Relaxed structures from a DFT study of the reaction TiCl4 → TiCl3* + Cl* (dissociative adsorption) on bare Cu2O(111)

They can include metastable forms, forms that only their symmetry keeps from distorting, and reference structures, such as a clean host or a free molecule. Many lattices were held, and may come from another functional. Learned potentials proposed many of the starting structures, and made any amorphous part.

A slab (4 Cl, 64 Cu, 32 O and 1 Ti atoms), relaxed in r2SCAN+rVV10 with the first 48 atoms held:
101
Lattice="11.9648 0 0 -5.9824 10.3618 0 0 0 25" pbc="T T F"
O 3.5 1.739 6
O 9.482 1.739 6
O 0.509 6.92 6
O 6.491 6.92 6
Cu -1.04 2.603 6.627
Cu 4.942 2.603 6.627
Cu -4.031 7.784 6.627
Cu 1.951 7.784 6.627
Cu 3.378 0.077 6.687
Cu 9.361 0.077 6.687
Cu 2.124 2.662 6.716
Cu 8.107 2.662 6.716
Cu 0.387 5.258 6.687
Cu 6.369 5.258 6.687
Cu -0.867 7.843 6.716
Cu 5.116 7.843 6.716
O 0.505 3.472 7.111
O 6.487 3.472 7.111
O -2.486 8.653 7.111
O 3.496 8.653 7.111
Cu -2.011 4.684 7.224
Cu 3.971 4.684 7.224
Cu -5.002 9.865 7.224
Cu 0.98 9.865 7.224
O -0.15 0.395 8.472
O 5.833 0.395 8.472
O -3.141 5.576 8.472
O 2.841 5.576 8.472
Cu 0.05 3.676 8.914
Cu 6.032 3.676 8.914
Cu -2.941 8.857 8.914
Cu 3.041 8.857 8.914
Cu 1.334 1.229 9.211
Cu 4.325 1.218 9.158
Cu 7.316 1.229 9.211
Cu 10.307 1.218 9.158
Cu -1.658 6.41 9.211
Cu 1.334 6.399 9.158
Cu 4.325 6.41 9.211
Cu 7.316 6.399 9.158
Cu 2.772 3.872 9.252
Cu 8.754 3.872 9.252
Cu -0.219 9.053 9.252
Cu 5.763 9.053 9.252
O 2.842 2.11 9.836
O 8.824 2.11 9.836
O -0.149 7.291 9.836
O 5.833 7.291 9.836
O 5.733 3.848 10.729
O -0.314 3.894 10.703
O -3.233 8.979 10.747
O 2.756 9.021 10.738
Cu 4.272 9.95 11.297
Cu 5.744 2.138 11.434
Cu -0.218 2.191 11.445
Cu 1.193 4.723 11.374
Cu 4.244 4.699 11.421
Cu -1.73 9.849 11.42
Cu 1.266 9.86 11.442
Cu 7.201 4.702 11.464
Cu -1.761 4.765 11.451
Cu -3.173 7.276 11.473
Cu 2.682 7.309 11.45
Cu -4.687 9.879 11.461
Cu 2.713 1.998 11.672
Cu 8.891 2.002 11.676
Cu -0.22 7.07 11.725
Cu 5.705 7.238 11.677
O -0.194 0.443 12.025
O 5.748 0.401 12.047
O 2.709 5.546 12.011
O 8.687 5.558 12.149
Cu -1.548 8.177 13.32
O 8.988 1.93 13.528
O 2.608 1.95 13.517
O 5.618 7.157 13.525
Cu 0.955 8.166 13.472
Cu -1.574 3.128 13.634
Cu 1.214 3.159 13.628
Cu 5.297 9.829 13.56
Cu 4.239 2.81 13.712
Cu 7.376 2.8 13.692
Cu 2.687 0.113 13.772
Cu 8.818 0.105 13.831
Cu 5.7 5.309 13.767
Cu 2.995 5.401 13.83
Cu 5.519 0.101 13.864
O -0.19 4.245 13.932
Cu 7.186 8.082 13.854
Cu 8.46 5.585 13.984
Cu -0.358 6.067 14.015
Cu 3.986 7.924 14.016
O 5.822 3.546 14.15
O -3.136 8.736 14.445
O 2.451 8.796 14.372
O -0.822 7.198 15.444
Cl 3.502 5.579 15.833
Cl -0.912 10.273 15.933
Cl 8.304 6.058 16.048
Ti -2.178 8.081 15.986
Cl -2.439 8.343 18.174

A slab (4 Cl, 64 Cu, 32 O and 1 Ti atoms), relaxed in r2SCAN+rVV10 with the first 48 atoms held:
101
Lattice="11.9648 0 0 -5.9824 10.3618 0 0 0 25" pbc="T T F"
O 3.5 1.739 6
O 9.482 1.739 6
O 0.509 6.92 6
O 6.491 6.92 6
Cu -1.04 2.603 6.627
Cu 4.942 2.603 6.627
Cu -4.031 7.784 6.627
Cu 1.951 7.784 6.627
Cu 3.378 0.077 6.687
Cu 9.361 0.077 6.687
Cu 2.124 2.662 6.716
Cu 8.107 2.662 6.716
Cu 0.387 5.258 6.687
Cu 6.369 5.258 6.687
Cu -0.867 7.843 6.716
Cu 5.116 7.843 6.716
O 0.505 3.472 7.111
O 6.487 3.472 7.111
O -2.486 8.653 7.111
O 3.496 8.653 7.111
Cu -2.011 4.684 7.224
Cu 3.971 4.684 7.224
Cu -5.002 9.865 7.224
Cu 0.98 9.865 7.224
O -0.15 0.395 8.472
O 5.833 0.395 8.472
O -3.141 5.576 8.472
O 2.841 5.576 8.472
Cu 0.05 3.676 8.914
Cu 6.032 3.676 8.914
Cu -2.941 8.857 8.914
Cu 3.041 8.857 8.914
Cu 1.334 1.229 9.211
Cu 4.325 1.218 9.158
Cu 7.316 1.229 9.211
Cu 10.307 1.218 9.158
Cu -1.658 6.41 9.211
Cu 1.334 6.399 9.158
Cu 4.325 6.41 9.211
Cu 7.316 6.399 9.158
Cu 2.772 3.872 9.252
Cu 8.754 3.872 9.252
Cu -0.219 9.053 9.252
Cu 5.763 9.053 9.252
O 2.842 2.11 9.836
O 8.824 2.11 9.836
O -0.149 7.291 9.836
O 5.833 7.291 9.836
O -0.274 3.816 10.741
O 5.704 3.826 10.732
O -3.27 9.026 10.724
O 2.776 9.081 10.717
Cu 4.218 4.783 11.31
Cu 7.211 4.647 11.436
Cu -1.763 4.69 11.429
Cu -3.237 7.316 11.431
Cu 2.729 7.373 11.447
Cu -1.761 9.864 11.397
Cu 1.291 9.929 11.397
Cu 4.252 9.933 11.437
Cu -0.312 2.115 11.467
Cu 5.822 2.119 11.457
Cu 1.199 4.694 11.453
Cu -4.715 9.906 11.466
Cu 8.62 1.918 11.721
Cu 2.854 2.06 11.681
Cu -0.156 7.178 11.675
Cu 5.625 7.183 11.668
O 5.738 0.358 12.02
O 2.688 5.623 12.022
O 8.692 5.581 12.049
O 11.735 0.395 12.131
Cu 9.984 2.998 13.31
O 2.848 1.974 13.53
Cu 7.474 2.988 13.494
O -0.128 7.125 13.522
O 5.451 7.124 13.516
Cu 3.162 4.633 13.553
Cu 1.26 8.34 13.636
Cu 4.05 8.321 13.625
Cu -1.759 7.982 13.71
Cu 7.063 7.991 13.7
Cu 2.754 0.126 13.765
Cu 5.47 0.226 13.843
Cu 1.274 2.895 13.839
Cu -0.208 5.285 13.766
Cu 5.616 5.302 13.84
Cu -3.04 5.286 13.866
O 2.661 9.431 13.928
Cu 0.001 0.391 13.968
Cu 8.787 0.894 14.009
Cu 4.472 2.744 14.056
O -3.34 8.726 14.147
O -0.376 3.54 14.422
O 5.994 3.639 14.41
O 9.277 2.018 15.434
Cl 4.968 0.444 15.843
Cl -2.58 5.091 15.931
Cl 0.153 0.868 16.031
Ti -1.325 2.893 15.971
Cl -1.049 3.155 18.158

A slab (4 Cl, 64 Cu, 32 O and 1 Ti atoms), relaxed in r2SCAN+rVV10 with the first 48 atoms held:
101
Lattice="11.9648 0 0 -5.9824 10.3618 0 0 0 25" pbc="T T F"
O 3.5 1.739 6
O 9.482 1.739 6
O 0.509 6.92 6
O 6.491 6.92 6
Cu -1.04 2.603 6.627
Cu 4.942 2.603 6.627
Cu -4.031 7.784 6.627
Cu 1.951 7.784 6.627
Cu 3.378 0.077 6.687
Cu 9.361 0.077 6.687
Cu 2.124 2.662 6.716
Cu 8.107 2.662 6.716
Cu 0.387 5.258 6.687
Cu 6.369 5.258 6.687
Cu -0.867 7.843 6.716
Cu 5.116 7.843 6.716
O 0.505 3.472 7.111
O 6.487 3.472 7.111
O -2.486 8.653 7.111
O 3.496 8.653 7.111
Cu -2.011 4.684 7.224
Cu 3.971 4.684 7.224
Cu -5.002 9.865 7.224
Cu 0.98 9.865 7.224
O -0.15 0.395 8.472
O 5.833 0.395 8.472
O -3.141 5.576 8.472
O 2.842 5.576 8.472
Cu 0.05 3.676 8.914
Cu 6.032 3.676 8.914
Cu -2.941 8.857 8.914
Cu 3.041 8.857 8.914
Cu 1.334 1.229 9.211
Cu 4.325 1.218 9.158
Cu 7.316 1.229 9.211
Cu 10.308 1.218 9.158
Cu -1.658 6.41 9.211
Cu 1.334 6.399 9.158
Cu 4.325 6.41 9.211
Cu 7.316 6.399 9.158
Cu 2.772 3.872 9.252
Cu 8.754 3.872 9.252
Cu -0.219 9.053 9.252
Cu 5.763 9.053 9.252
O 2.842 2.11 9.836
O 8.824 2.11 9.836
O -0.149 7.291 9.836
O 5.833 7.291 9.836
O -0.308 3.868 10.725
O 5.691 3.868 10.72
O -3.209 8.997 10.742
O 2.688 9.033 10.722
Cu 4.256 9.856 11.302
Cu -0.22 2.129 11.375
Cu 4.211 4.724 11.423
Cu 7.183 4.731 11.404
Cu 1.146 4.764 11.447
Cu 2.685 7.311 11.4
Cu 1.197 9.887 11.401
Cu 5.654 2.171 11.466
Cu -1.716 4.816 11.472
Cu -3.189 7.298 11.454
Cu -4.679 9.838 11.488
Cu -1.721 9.84 11.453
Cu 2.695 2.011 11.668
Cu 8.588 2.169 11.663
Cu 5.672 7.442 11.661
Cu 0.038 7.168 11.752
O -0.214 0.374 11.977
O 2.699 5.576 12.031
O 5.715 0.429 12.095
O 8.676 5.581 12.102
Cu -1.582 8.094 13.222
Cu 10.657 0.661 13.493
O 2.536 1.911 13.504
O 8.344 2.278 13.507
O 5.516 7.656 13.489
Cu 0.978 2.881 13.706
Cu 3.994 3.021 13.745
Cu -0.31 5.698 13.696
Cu 3.889 8.497 13.735
Cu 2.742 0.094 13.78
Cu 8.286 0.474 13.811
Cu 9.989 3.043 13.778
Cu 6.827 3.265 13.789
Cu 2.423 5.755 13.847
Cu 5.458 5.827 13.77
Cu -4.728 8.226 13.793
Cu 5.469 0.133 13.903
Cu 8.289 5.593 13.923
O -0.45 3.891 14.109
Cu 0.837 7.879 14.096
O 2.226 9.085 14.111
O 5.324 4.109 14.26
O -3.103 8.738 14.518
O -0.747 7.158 14.959
Cl 2.198 6.108 15.874
Ti -2.066 7.941 15.858
Cl 8.433 5.988 16.009
Cl -0.825 10.16 15.974
Cl -2.051 8.03 18.078
